{"formula": "As-terminated In0.5Ga0.5As(001)/Al2O3 heterostructure", "case": "Al atom (bonded to 6 O at 1.86 to 2.15 Å; 3.0 Å into the amorphous Al2O3 from the interface) in a stack", "xc": "HSE06 ΔSCF", "remark": "atoms' shifts narrowly missed their lab check; one small model of the interface; the alloy is an ordered stand-in; the frozen core made Al's shifts 12% off in test molecules", "aluminum 2p binding energy minus its average over the interior of the amorphous Al2O3 layer [eV]": -0.19}
{"formula": "amorphous Al2O3 film on amorphous InGaZn4O7", "case": "Al atom (bonded to 4 O at 1.70 to 1.80 Å; 1.8 Å from the defect's centre; 3.3 Å into the amorphous Al2O3 from the interface) at an O vacancy (charge +2; 5.1 Å into the amorphous Al2O3 from the interface) in a stack", "xc": "HSE06 ΔSCF", "remark": "atoms' shifts narrowly missed their lab check; one small model of the interface; includes a wider rearrangement of the stack; the frozen core made Al's shifts 12% off in test molecules", "Al 2p binding energy shift relative to the average inside the defect-free amorphous Al2O3 [eV]": 0.69}
{"formula": "Al2O3/Al0.25Ga0.75N(0001)", "case": "Al atom (bonded to 2 O at 1.79 to 1.94 Å and 2 N at 1.87 to 1.89 Å; 2.0 Å from the defect's centre; 0.8 Å into the Al0.25Ga0.75N from the interface at the Ga face (0001) of Al0.25Ga0.75N) at an N vacancy (charge +3; 1.5 Å into the Al0.25Ga0.75N from the interface at the Ga face (0001) of Al0.25Ga0.75N) in a stack", "xc": "PBEsol ΔSCF on HSE06 geometries", "remark": "atoms' shifts narrowly missed their lab check; one small model of the interface; the glass has partly ordered; includes a wider rearrangement of the stack; atoms move off their sites; the frozen core made Al's shifts 12% off in test molecules; not converged with the cell's size", "ΔEB(Al 2p) relative to the same atom in the defect-free system [eV]": 1.35, "initial-state term of ΔEB(Al 2p) relative to the same atom in the defect-free model [eV]": 1.30}
{"formula": "corundum (aluminium oxide)", "case": "Rh in an interstitial position, charge -1, atom: Al with 5 O at 1.77 to 2.13 Å and 1 Rh at 2.20 Å, 2.1 Å from the defect", "xc": "HSE06 ΔSCF on r²SCAN geometries", "remark": "such values missed their lab check, which had only other elements", "ΔBE(Al 2p) vs. defect-free bulk [eV]": -1.29}